Computed values

According to r²SCAN, Ir2Si2Sr [I4/mmm] (+1.5% [100] uniaxial strain) has an atomic volume of 18 Å^3/atom.

At the r²SCAN level, Cd2GeSe4 [Aem2] shows an atomic volume of 27 Å^3/atom.

According to r²SCAN, Al10CuNi8Rh [I4/mmm] has an atomic volume of 12 Å^3/atom.

At the MACE-MPA-0 (machine-learned potential) level, Fe2Co2Al7 [C2/m] shows an atomic volume of 13 Å^3/atom.

At the vdW-DF-C09 level, BaPbTe2 [P4/mmm] shows an atomic volume of 38 Å^3/atom.

At the PET-OMat-S (machine-learned potential) level, BaSrNi6 [R-3m] (at 4 GPa) shows an atomic volume of 18 Å^3/atom.

According to PET-OMat-S (machine-learned potential), FeGe2SeTe2 [Immm] (remark: not the ground state) has an atomic volume of 24 Å^3/atom.

According to PET-OMat-S (machine-learned potential), MgSc3Au2 [P4/mmm] has an atomic volume of 21 Å^3/atom.